| Crystal | System | Functional | Remark | Result |
|---|---|---|---|---|
| gas-phase reaction Te(SiH3)Cl → TeCl + SiH3 | - | ωB97M(2)//PBE0-D3(BJ) | spin-orbit coupling is treated only roughly | bond dissociation enthalpy at 298 K 251.0 kJ/mol |
| the gas-phase reaction ReI(CO)5 → ReI(CO)4 + CO | - | ωB97M-V//PBE0-D3(BJ) | not checked against measurements | bond dissociation enthalpy at 298 K 134.0 kJ/mol; Gibbs energy of reaction at 298 K and 1 bar 86 kJ/mol; Gibbs energy of reaction at 500 K and 1 bar 52 kJ/mol; Gibbs energy of reaction at 700 K and 1 bar 19 kJ/mol |
| gas-phase reaction GeF4(NMe3) → GeF4 + NMe3 | - | PBE0-D3(BJ) | not checked against measurements | bond dissociation enthalpy at 298 K 86.1 kJ/mol; reaction entropy at 298 K and 1 bar 170 J/(mol K) |
| gas-phase reaction ZrF4 → ZrF3 + F | - | ωB97M(2)//PBE0-D3(BJ) | not checked against measurements | bond dissociation enthalpy at 298 K 648.6 kJ/mol |
| gas-phase reaction Ti(OMe)3(OEt) → Ti(OMe)3 + OEt | - | CCSD(T)//PBE0-D3(BJ) | not checked against measurements | bond dissociation enthalpy at 298 K 401.7 kJ/mol |
| gas-phase reaction GaCpMe2 → GaMe2 + Cp | - | CCSD(T)//PBE0-D3(BJ) | not checked against measurements | bond dissociation enthalpy at 298 K 297.2 kJ/mol |
| gas-phase reaction Ru(tfac)3 → Ru(tfac)2 + tfac | tfac: trifluoroacetylacetonato | ωB97M(2)//PBE0-D3(BJ) | not checked against measurements | bond dissociation enthalpy at 298 K 352.8 kJ/mol |
| gas-phase reaction Pt(CO)3(PH3) → Pt(CO)2(PH3) + CO | - | CCSD(T)//PBE0-D3(BJ) | not checked against measurements | bond dissociation enthalpy at 298 K 54.1 kJ/mol |
| gas-phase reaction BBr3(NCMe) → BBr3 + MeCN | NCMe: acetonitrile | CCSD(T)//PBE0-D3(BJ) | - | bond dissociation enthalpy at 298 K 41.6 kJ/mol |
| the gas-phase reaction Zr(iBu)4 → Zr(iBu)3 + iBu | - | ωB97M(2)//PBE0-D3(BJ) | not checked against measurements | bond dissociation enthalpy at 298 K 305.4 kJ/mol |
| gas-phase reaction SnCl2(OiPr)2 → SnCl2(OiPr) + OiPr | - | ωB97M(2)//PBE0-D3(BJ) | not checked against measurements | bond dissociation enthalpy at 298 K 322.7 kJ/mol |
| gas-phase reaction Ge(iPrCp)2 → Ge(iPrCp) + iPrCp | - | CCSD(T)//PBE0-D3(BJ) | not checked against measurements | bond dissociation enthalpy at 298 K 271.7 kJ/mol |
| gas-phase reaction SnCl2(NMe2)2 → SnCl(NMe2)2 + Cl | - | ωB97M(2)//PBE0-D3(BJ) | - | bond dissociation enthalpy at 298 K 364.0 kJ/mol |
| gas-phase reaction TiBr → Ti + Br | - | CCSD(T)//PBE0-D3(BJ) | a ground state's spin is unsure | bond dissociation enthalpy at 298 K 348.0 kJ/mol |
| gas-phase reaction Bi(SiH3)Cl2 → BiCl2 + SiH3 | - | ωB97M(2)//PBE0-D3(BJ) | not checked against measurements | bond dissociation enthalpy at 298 K 201.6 kJ/mol |
| the gas-phase reaction WOF4 → WOF3 + F | - | r²SCAN-D4//PBE0-D3(BJ) | - | bond dissociation enthalpy at 298 K 553.6 kJ/mol |